Calculated properties

r²SCAN+rVV10 run on Si4O5N2 with an amorphous structure, reaction Si-N + HCl → Si-Cl + H-N of one molecule with one Si-N bond, at one Si–N bond (1.75 Å) chosen for its low-lying transition state, where the attacked Si has 2 O and 2 N neighbors and the leaving N has 3 Si, at 115° and 129° to the bond (remark: barely checked against measurements; a learned potential made the glass; probably about 0.2 eV too low, to judge by coupled cluster on molecules; the attacked bond doesn't fully break) finished: saddle-point energy (isolated molecule + pristine glass taken as zero) = 0.05 eV, transition-state energy above the molecule's lowest state beside the bond = 0.53 eV
HSE run on rutile TiO2 in P42/mnm, Rh on Ti's site, charge +1, spin 1, about Cs symmetry, nucleus: O with 3 Ti at 1.93 to 1.97 Å, 4.02 Å from the atom with the most spin, mean of 4 alike finished: ¹⁷O principal hyperfine coupling constant (smallest in magnitude) = 0.06 MHz, ¹⁷O A-tensor eigenvalue of intermediate magnitude = 0.14 MHz, oxygen-17 hyperfine interaction tensor eigenvalue farthest from zero = -2.58 MHz, core contribution to the ¹⁷O Fermi contact term = 0.64 MHz
PBE0-D3(BJ)/SMD//B3LYP-D4 with no outer waters run on the aqueous conversion of [Ce(C4H2O4)(H2O)8]⁺ (capped square antiprismatic, doublet, ligand bound by 1 carboxyl O) to [Ce(C4H2O4)(H2O)6]⁺ (square antiprismatic, doublet, ligand bound by 2 carboxyl O), balanced by liquid water; ligand, in any protonation state: maleate (remark: not checked against measurements) finished: standard Gibbs energy change (ΔG°, 25 °C) = -17.1 kJ mol⁻¹
r²SCAN run on TaC (tantalum(IV) carbide) in Fm-3m, cubic, freestanding nanowire (growth direction [110], diameter 1.04 nm), 24-atom Ta12C12 repeat unit, axial transport at 300 K (remark: not checked against measurements; another spin state competes) finished: ballistic conductance G_b = 4.86 G₀, Sharvin conductance per unit area = 0.445 ×10¹⁵ S/m², ballistic conductance per unit area normalised by its bulk value = 0.415, electrical conductivity normalized to the bulk value for the same constant relaxation time = 0.184
HSE06-D3(BJ)//r²SCAN+rVV10 with a ωB97M-V cluster correction run on α-quartz SiO2(10-10) with 7.6 vicinal silanols per nm², etch step (*O)SiF3 + HF(g) + NH3(g) → *OH + NH3(g) + SiF4(g) (HF breaking the last Si-O back bond, with NH3 as the proton's relay; once the site has reacted with 2 HF), 1.31 nm² cell (remark: not checked against measurements) finished: overall reaction energy (isolated reactants to isolated products) = -0.04 eV, ΔE (separated reactants → adsorbed products) = -1.04 eV
DD-r²SCAN run on MgO in Fm-3m, vacancy of O, net spin 0 μB at charge +2 and 1 μB at charge +1 finished: (2+/1+) double donor level above the valence band = 3.62 eV, (2+/1+) double donor level below the conduction band = 5.00 eV
HSE06-D3(BJ)//r²SCAN+rVV10 run on (100) surface of Si0.5Ge0.5 whose dimers each carry OH on silicon and H on germanium, on alternate sides of the row, etch step (*GeH)(*Si)2Si(OH) + HF(g) + H2O(g) → (*GeH)(*Si)2SiF + H2O(g) + H2O(g) (HF replacing OH, with H2O as the proton's relay), Si site with initial bond lengths Si–O 1.66 Å, Si–Si 2.35 and 2.36 Å, Si–Ge 2.47 Å, cleavage of the 1.66 Å bond, 1.22 nm² surface cell (remark: not checked against measurements; one random arrangement of the alloy) finished: co-adsorption energy of the two reactant molecules (negative if bound) = -1.27 eV, overall reaction energy (isolated reactants to isolated products) = -0.34 eV, ΔE (separated reactants → adsorbed products) = -1.14 eV, desorption energy E_des of both gas-phase products = 0.80 eV
HSE06-D3(BJ) on r²SCAN+rVV10 geometries run on bilayer of GaSe-type Ga2SSe (S-Ga-Ga-Se from the bottom) on HfS2 in AbC AbbA stacking, atomic planes listed from the bottom, A/B/C for anions, layers strained to share one in-plane unit cell (remark: not checked against measurements) finished: electrostatic potential step Δφ across the slab (vacuum above minus below) = 199.9 mV
r²SCAN+rVV10 run on amorphous Si3N4 terminated with 4.3 F atoms and 4.3 NH groups per nm², etch step (*N)2(*NH)SiF + CHF3(g) → (*N)2SiF2 + *NH(CHF2) (CHF3 breaking the Si-N back bond (to *NH)), attack on the 1.69 Å bond of the Si with pre-reaction bonds to F (1.59 Å) and N (1.69, 1.80, 1.84 Å), in a cell of 1.16 nm² (remark: not checked against measurements; one patch of a glass that a learned potential made; one site of one small amorphous model; other bonds change too; the surface is metastable, as it has a lower form) finished: reaction energy ΔE at the best site identified (product minus isolated reactants) = 1.43 eV
r²SCAN on HSE06 geometries run on C (carbon) in Fd-3m, cubic, O(C)-Al(C) associate, charge -2, spin 1/2, about C1 symmetry, nucleus: C with 3 C at 1.47 to 1.54 Å and 1 Al at 2.21 Å, 2.92 Å from the atom with the most spin (remark: in a test radical the isotropic part was over 25% off the all-electron value) finished: isotropic HFCC for ¹³C = 31.1 MHz, dipolar ¹³C hyperfine coupling constant T (A∥ = a_iso + 2T) = 5.07 MHz
HSE run on Si on Hf's site near the interface of Hf0.5Zr0.5O2/SiO2 on Si(001), 0.8 Å into the amorphous SiO2 from interface 2, the first interface of SiO2 with Hf0.5Zr0.5O2, at a site bonded to 5 O (remark: one site in one model) finished: net spin moment of the cell at charge 0 = 0.00 μB, nearest-neighbor distance of the Si atom, to O, charge state 0 = 1.615 Å, net atomic charge on the Si atom from IAO population analysis, charge state 0 = 1.80 e
LAK on r²SCAN+rVV10 geometries run on 2H-MoSe2 (P63/mmc) substitutionally doped with phosphorus to 5.0×10²⁰ cm⁻³ (1.56% of the selenium sites), neutral dopants periodically arranged in the layered bulk, cell fixed to the undoped r2SCAN+rVV10 one, spin-orbit interaction omitted (remark: not checked against measurements) finished: change upon doping in the energy offset from the CBM of the conduction valley at fractional position 0.25 on the path from K to H = -0.013 eV
PBEsol on HSE06 geometries run on GaP (gallium monophosphide), O(P)-Cd(Ga) associate, charge -1, spin 1/2, about C3v symmetry, nucleus: Ga with 4 P at 2.36 to 2.38 Å, 4.0 Å from the atom with the most spin, mean of 6 alike (remark: this charge is never the stable one; probably depends on the cell's size) finished: Voronoi spin population of the atom = 0.016 electrons
PBEsol on r²SCAN geometries run on monoclinic HfO2(010) between TiN(001) electrodes, interstitial C (2.1 Å into the monoclinic HfO2(010) from the electrode's outer plane; nearest its centre are C at 0.0 Å, Ti at 1.9 Å and Hf at 2.1 Å) in a stack (remark: atoms' shifts narrowly missed their lab check; one small model of the interface; the stack has a lower, rebuilt form; includes a wider rearrangement of the stack; atoms move off their sites) finished: defect-induced O 1s core-level binding-energy shift without final-state effects, for an individual atom 3.2 Å from the defect centre = -0.38 eV, defect-induced O 1s core-level binding-energy shift without final-state effects, for an individual atom 3.4 Å from the defect centre = -0.76 eV, defect-induced Ti 2p core-level binding-energy shift without final-state effects, for an individual atom 3.6 Å from the defect centre = 0.08 eV
PBEsol on HSE06 geometries run on Si4O5N2/Si(001), Si dangling bond (backed by two N and one O) with B in place of the Si (charge 0; 4.0 Å into the amorphous Si4O5N2 from the interface; nearest its centre are B at 0.0 Å, O at 1.4 Å and N at 1.5 Å) in a stack (remark: atoms' shifts narrowly missed their lab check; one small model of the interface) finished: defect-induced O 1s core-level binding-energy shift without final-state effects, for an individual atom 3.8 Å from the defect centre = 0.04 eV, defect-induced O 1s core-level binding-energy shift without final-state effects, for an individual atom 3.9 Å from the defect centre = 0.02 eV, defect-induced O 1s core-level binding-energy shift without final-state effects, for an individual atom 4.0 Å from the defect centre = 0.01 eV
HSE06 on r²SCAN geometries run on a-InZnO (In:Zn = 1:2), In atom (bonded to 5 O at 2.02 to 2.27 Å), defect-free, melt-quenched sample 7 (remark: such values missed their lab check, which had only other elements; a learned potential made the glass) finished: ¹¹⁵In quadrupolar coupling constant C_Q = 113 MHz
HSE06 on r²SCAN geometries run on amorphous In2O3, O atom (bonded to 3 In; 2.00 Å from the defect) at interstitial H (charge -1; as a hydroxyl; nearest metals In at 2.6 Å, In at 2.7 Å, In at 2.9 Å, In at 3.2 Å and In at 3.2 Å) (remark: such values missed their lab check; a learned potential made the glass; metals trap two of the electrons, and in HSE06 such forms are almost never as stable as charge +1; includes a lasting rearrangement of the glass) finished: C_Q(¹⁷O) = 4.23 MHz
r²SCAN run on a-InZnO (In:Zn = 1:3), O atom (bonded to 4 Zn; 3.56 Å from the defect) at interstitial H (charge -1; as a hydroxyl; nearest metals Zn at 2.2 Å, Zn at 2.4 Å, Zn at 2.5 Å, Zn at 2.5 Å and Zn at 2.6 Å) (remark: such values missed their lab check; a learned potential made the glass; it may ionize in a larger cell; metals trap two of the electrons, and in HSE06 such forms are almost never as stable as charge +1) finished: C_Q(¹⁷O) = 3.41 MHz, quadrupole asymmetry parameter η = 0.44
TASK on r²SCAN geometries run on SnO2 (P42/mnm) with P on 2.08% of the Sn sites (5.7×10²⁰ cm⁻³), periodic array of neutral dopants, at the undoped r2SCAN lattice, no spin-orbit coupling (remark: not checked against measurements) finished: dopant-induced energy shift of the lowest-lying state split from the valence-band edge = -0.185 eV, spectral weight (SW) of the lowest of the levels split from the top of the valence band = 7 %, doping-induced shift of the second-lowest VBM-derived level = 0.055 eV, spectral weight of the second-lowest sublevel of the split valence band edge = 89 %
r²SCAN molecular dynamics run on aminated m-HfO2(001) bearing 3.8 μ-NH2 and 3.8 μ-OH per nm², recoil ejection of O from the surface, single recoil event of 12.42 eV, O knocked outward at 0° to the surface normal, starting 2.63 Å below the highest atom, 3 O-Hf bonds to the substrate, 1.06 nm² supercell at 0 K finished: restoring force on O at 42.02 fs = 1.39 eV/Å, restoring force on O at 51.02 fs = 1.01 eV/Å, restoring force on O at 63.02 fs = 0.42 eV/Å, restoring force on O at 75.02 fs = 0.29 eV/Å
r²SCAN run on tin interstitial in amorphous Hf41Si11N48, largest-void insertion with ionic relaxation, mean of the per-site values (remark: this method missed its lab check; a learned potential made the glass; other atoms move most in some hops; single hops understate the barrier to diffusion) finished: activation energy of the lowest-barrier elementary jump = 1.17 eV, insertion energy at the transition state of the easiest hop, with respect to bulk Sn = 2.59 eV
DD-PBE0 on HSE06 geometries run on HfZrO4 (hafnium zirconate) in Pc, monoclinic, W(Hf)-La(Zr) associate, polar orthorhombic phase, Hf and Zr in alternate (001) planes, charge 0, spin 1/2, about C1 symmetry, nucleus: Zr with 7 O at 2.03 to 2.26 Å, 3.46 Å from the atom with the most spin (remark: hardly checked against measurements for such a metal; the isotropic part is numerically unsure by about 3 MHz; the isotropic part lacks core polarization) finished: ⁹¹Zr isotropic hyperfine coupling constant = -8.35 MHz
B3LYP-D4/C-PCM run on H2O2/NH3 oxidation of the Si-Si bond in SiH(OSiH3)2-SiH3, a cluster model of the native oxide on silicon, in water, stepwise oxidation by 1 molar preassociated etchant with 3 added explicit waters (remark: this method missed its lab check; rough, as its top isn't a saddle) finished: free energy rise between the two structures that determine the ωB97M-V barrier (25 °C) = 51.4 kJ mol⁻¹
ωB97X-D3(BJ) run on post-reactive complex in the gas-phase reaction of ScH2Br with H2 to give ScH3 and HBr, spin multiplicity 1 finished: relative entropy at 298 K and 1 bar (vs. separated reactants) = -84.0 J/(mol K), sum of Hirshfeld atomic charges Σq over the fragment from reactant 1 = 0.11 e